DFT results

crystal & symmetry & case & experiment & method & remark & result \\
\hline
ZrHfN₂ & P4/mmm, tetragonal & - & - & DFT-LDA & - & elastic constant C13 110.9 GPa; elastic constant C33 653.1 GPa; elastic constant C44 127.3 GPa; Poisson's ratio (Hill average) 0.252; longitudinal speed of sound in a polycrystal 6.970 km/s; transverse speed of sound in a polycrystal 4.011 km/s \\
GaVS₄ & Cmmm, orthorhombic & under an applied pressure of 7.5 GPa & - & SevenNet-l3i5 (machine-learned potential) & - & volume 17.4 Å³ per atom \\
BaTi₂HfO₆ & R3, rhombohedral & - & - & DFT (PBE) & doubtful & density of states within about 0.2 eV of the Fermi level 0.485 states/eV per atom; spin polarisation near the Fermi level 99.92 %; largest spin moment on one atom 0.932 μB \\
Y2HfTiO7 & Cm & - & - & DFT (PBE) & - & calculated smallest direct gap 4.284 eV \\
RbLiTa₂O₆ & Pmm2, orthorhombic & - & - & PET-OMAD-S (machine-learned potential) & - & volume 12.7 Å³ per atom \\
CuAu-ordered InGaP2 & P-4m2 & - & Ga0.5In0.5P (alloy, F-43m): band gap = 1.98 eV & HSE06@PBE & - & calculated band gap 1.46 eV \\
CuAl & P3m1 & - & CuAl (η, C2/m): density = 5.31 g/cm³ & DFT (PBEsol) & - & density 5.562 g/cm³; mean distance to the nearest neighbour 2.535 Å; lattice constant a 2.746 Å; lattice constant c 8.279 Å; mean distance from the Cu site to its 12 nearest neighbours 2.640 Å \\
Ti3Cr2N5 & C2/m & +1.6% biaxial strain in the (010) plane & - & r2SCAN meta-GGA & - & density of states within about 0.2 eV of the Fermi level 0.332 states/eV per atom; spin polarisation near the Fermi level -12.78 %; largest spin moment on one atom 2.560 μB \\
Hf₃Mo₂Ga₃ & P6₃/mcm, hexagonal & - & - & PET-OMat-S (machine-learned potential) & - & shear modulus (Hill average) 70.42 GPa; Young's modulus (Hill average) 181.3 GPa; elastic constant C11 243.8 GPa; elastic constant C12 134.2 GPa; elastic constant C13 61.72 GPa; elastic constant C33 279.4 GPa \\
Ca2BiTaO6 & P4/mmm & - & - & PET-OMat-S (machine-learned potential) & - & volume 15.3 Å³ per atom \\
Cs₂AuTlI₆ & P4/mmm, tetragonal & - & - & DFT (PBEsol) & - & volume 40.8 Å³ per atom \\
SrCdCr₄O₈ & Immm, orthorhombic & - & - & PBE+U & - & calculated gap between filled and empty bands at the mesh's k-points, which can be wider than the band gap (0 if under 0.1 eV) 0.56 eV \\
Na₆MnP₄ & P6₃mc, hexagonal & - & - & DFT (PBE) & - & volume 22.7 Å³ per atom \\
ferrous sulfide & P6₃/mmc, hexagonal & under an applied pressure of 2 GPa & FeS (phase not stated) at ambient pressure: density = 4.8 g/cm³ (298 K) & DFT (PBEsol) & doubtful & lattice constant a 3.276 Å; lattice constant c 5.007 Å; density 6.275 g/cm³; mean distance to the nearest neighbour 2.268 Å; mean distance from the Fe site to its 8 nearest neighbours 2.327 Å \\
orthorhombic zinc germanium nitride & - & +3% (001) biaxial strain & - & DFT (PBEsol) & - & longest distance from Zn to its first shell of neighbours 2.091 Å; strain normal to the (001) plane -1.523 % \\
CsCl-type MnHg & Pm-3m & +1.5% biaxial strain in the (111) plane & unstrained MnHg (Pm-3m): ordered moment = 3.7 μB (powder, for Mn, neutron diffraction) & DFT (PBE) & - & density of states within about 0.4 eV of the Fermi level 0.619 states/eV per atom; largest spin moment on one atom 3.855 μB; energy relative to the unstrained cell 3.765 meV/atom; mean in-plane stress, positive in tension 2.332 GPa \\